At the RPBE level, the (100) surface of HfO2 (space group P42/nmc) (5.4 Å film) (remark: doubtful: it includes the strain energy of another functional's geometry) shows a surface energy γ of 1.5 J/m^2.

According to WC, the (11-20) surface of TaCu (space group R-3m) (7.0 Å film) (remark: doubtful: it includes the strain energy of another functional's geometry) has a surface energy γ of 2.4 J/m^2.

According to PW91, a (11-20)-oriented surface of trigonal ZnSiN<sub>2</sub> (space group P3m1, no. 156) (t<sub>film</sub> = 9.1 Å) (remark: doubtful: it includes the strain energy of another functional's geometry) has a surface energy γ of 1.0 J/m^2.

At the PBEsol level, a (11-20)-oriented surface of rhombohedral NiCu<sub>2</sub>Al (space group R-3m, no. 166) (t<sub>film</sub> = 6.5 Å) shows a surface energy γ of 1.6 J/m^2.

According to LDA (VWN), a (110)-oriented surface of tetragonal WNi (space group P4/mmm, no. 123) (t<sub>film</sub> = 11.3 Å) (remark: doubtful: it includes the strain energy of another functional's geometry) has a surface energy γ of 3.2 J/m^2.

According to PBEsol, a (11-20)-oriented surface of rhombohedral GaAlPSb (space group R3m, no. 160) (t<sub>film</sub> = 4.1 Å) (remark: doubtful: it includes the strain energy of another functional's geometry) has a surface energy γ of 0.5 J/m^2.

According to PBE, a (100)-oriented surface of monoclinic SnGeSiN<sub>4</sub> (space group P2<sub>1</sub>/m, no. 11) (t<sub>film</sub> = 14.2 Å) (remark: doubtful: it includes the strain energy of another functional's geometry) has a surface energy γ of 1.7 J/m^2.

At the MACE-MPA-0 (machine-learned potential) level, a (110)-oriented surface of chalcopyrite ZnSnP<sub>2</sub> (t<sub>film</sub> = 7.9 Å) shows a surface energy γ of 0.7 J/m^2.

According to PBEsol, a (100)-oriented surface of tetragonal Al<sub>2</sub>BP<sub>3</sub> (space group I-4m2, no. 119) (t<sub>film</sub> = 7.2 Å) has a surface energy γ of 1.0 J/m^2.

According to PBE, the (11-20) surface of Zn2SeTe (space group R3m) (4.2 Å film) has a surface energy γ of 0.2 J/m^2.

At the PBE level, the (11-20) surface of AuAg3 (space group R-3m) (8.8 Å film) shows a surface energy γ of 0.9 J/m^2.

At the SevenNet-l3i5 (machine-learned potential) level, the (110) surface of NiMg (space group Pm-3m) (10.6 Å film) shows a surface energy γ of 1.0 J/m^2.

At the PET-OMat-S (machine-learned potential) level, a (100)-oriented surface of orthorhombic Ni<sub>2</sub>GaAs (space group Pmn2<sub>1</sub>, no. 31) (t<sub>film</sub> = 5.2 Å) shows a surface energy γ of 1.2 J/m^2.

At the SCAN level, a (0001)-oriented surface of hexagonal Li<sub>3</sub>Bi (space group P6<sub>3</sub>/mmc, no. 194) (t<sub>film</sub> = 4.2 Å) (remark: doubtful: it includes the strain energy of another functional's geometry) shows a surface energy γ of 0.4 J/m^2.

According to PW91, a (111)-oriented surface of β-PbF<sub>2</sub> (t<sub>film</sub> = 3.5 Å) (remark: doubtful: it includes the strain energy of another functional's geometry) has a surface energy γ of 0.3 J/m^2.

According to EAM (force field), a (100)-oriented surface of monoclinic Cu<sub>5</sub>Al (space group C2/m, no. 12) (t<sub>film</sub> = 6.3 Å) has a surface energy γ of 1.3 J/m^2.

According to PBEsol, a (100)-oriented surface of tetragonal Tl<sub>2</sub>AlInSe<sub>4</sub> (space group I-42m, no. 121) (t<sub>film</sub> = 12.0 Å) has a surface energy γ of 0.2 J/m^2.

According to EAM (force field), the (110) surface of CoPtAuCu (space group Pmm2) (8.9 Å film) has a surface energy γ of 1.7 J/m^2.

According to SevenNet-l3i5 (machine-learned potential), the (010) surface of TiMoP2 (space group Imm2) (5.0 Å film) has a surface energy γ of 2.1 J/m^2.

At the revPBE level, the (110) surface of rock-salt InN (space group Fm-3m) (9.8 Å film) (remark: doubtful: it includes the strain energy of another functional's geometry) shows a surface energy γ of 1.2 J/m^2.

At the PBE level, a (100)-oriented surface of tetragonal LiCoAs (space group P4/nmm, no. 129) (t<sub>film</sub> = 7.5 Å) shows a surface energy γ of 1.1 J/m^2.

According to PBEsol, the (100) surface of rutile GeO2 (space group P42/mnm) (4.4 Å film) has a surface energy γ of 1.1 J/m^2.

According to PBE, a (10-10)-oriented surface of delta-AuSn (t<sub>film</sub> = 7.5 Å) has a surface energy γ of 0.7 J/m^2.

According to PET-OMat-S (machine-learned potential), a (111)-oriented surface of fcc Ti (t<sub>film</sub> = 9.5 Å) has a surface energy γ of 1.6 J/m^2. As measured, Ti (P63/mmc) has a mean surface energy of 1.7 J/m².

At the LDA level, a (11-20)-oriented surface of trigonal Ge<sub>4</sub>Si<sub>3</sub>C (space group P3m1, no. 156) (t<sub>film</sub> = 3.7 Å) (remark: doubtful: it includes the strain energy of another functional's geometry) shows a surface energy γ of 0.7 J/m^2.

According to PBE, a (010)-oriented surface of monoclinic SnGeSeTe (space group Cm, no. 8) (t<sub>film</sub> = 10.4 Å) (remark: doubtful: it includes the strain energy of another functional's geometry) has a surface energy γ of 0.2 J/m^2.

At the PBE level, a (010)-oriented surface of orthorhombic Y<sub>2</sub>GaSn<sub>2</sub>As (space group Amm2, no. 38) (t<sub>film</sub> = 8.8 Å) shows a surface energy γ of 0.6 J/m^2.

At the r²SCAN+D3(BJ)-ATM level, the (010) surface of Na2LiRh3O6 (space group C2/m) (9.4 Å film) shows a surface energy γ of 2.2 J/m^2.

According to PET-OMAD-S (machine-learned potential), the (110) surface of SnSeS (space group Imma) (5.3 Å film) has a surface energy γ of 0.3 J/m^2.

At the PW91 level, a (100)-oriented surface of tetragonal Mg<sub>2</sub>CaSn<sub>2</sub>S<sub>5</sub> (space group I4/mmm, no. 139) (t<sub>film</sub> = 4.0 Å) (remark: doubtful: it includes the strain energy of another functional's geometry) shows a surface energy γ of 0.4 J/m^2.

At the PBE level, a (001)-oriented surface of cubic Mn (space group Fm-3m, no. 225) (t<sub>film</sub> = 14.0 Å) (remark: doubtful) shows a surface energy γ of 3.4 J/m^2.

According to PBEsol, a (111)-oriented surface of face-centered cubic Pd (t<sub>film</sub> = 6.8 Å) (remark: doubtful: it includes the strain energy of another functional's geometry) has a surface energy γ of 1.7 J/m^2. Measurements on Pd (fcc, Fm-3m) find a mean surface energy of 2.1 J/m².